First-principles data

[r2SCAN] Ni2Cu2Zn3Sn intermetallic [R-3m], (01-18) surface plane (remark: on (01−18), next to Cu and Ni, at a higher saddle than the lowest, with the bond at 1.25 Å): r2SCAN transition-state energy for H2 dissociation = -0.03 eV
[r2SCAN] Cr5Mn2O12Sb (10-2) surface [P-1] (remark: on (10−2), next to Mn and O, at a higher saddle than the lowest, with the bond at 1.06 Å): r2SCAN transition-state energy for H2 dissociation = 0.58 eV
[r2SCAN] Rh5Pt2 intermetallic [R-3m], (0001) surface plane (remark: on (0001), next to Pt): r2SCAN transition-state energy for H2 dissociation = -0.02 eV, r2SCAN energy of H2 fragments coadsorbed on neighboring sites = -0.51 eV
[r2SCAN] C54 TiSi2 [Fddd], (111) surface (remark: on (111), next to Ti): r2SCAN transition-state energy for H2 dissociation = 0.07 eV